crystal; space group; system; theory; result
Hf5Te; C2/m, no. 12; -; LDA; density of electronic states g(E) within roughly 0.2 eV on either side of the Fermi level 0.995 states/eV per atom
ScHfRh2; Fm-3m; -; r²SCAN; "density of electronic states g(E) within roughly 0.2 eV on either side of the Fermi level 0.739 states/eV per atom; average vF 4.860 10⁵ m/s"
Zr2CuAs4; P-4m2, no. 115; +1.5% biaxial strain in the (001) plane, other dimensions held; HSE06; "density of electronic states g(E) within roughly 0.2 eV on either side of the Fermi level 0.166 states/eV per atom; ΔE vs. the undeformed cell 7.427 meV per atom; mean in-plane stress σ∥ (positive = tensile) 4.132 GPa"
VPt; P4/mmm, no. 123; +2% biaxial strain in the (001) plane; LDA; "density of electronic states g(E) within roughly 0.2 eV on either side of the Fermi level 0.838 states/eV per atom; average vF 3.862 10⁵ m/s"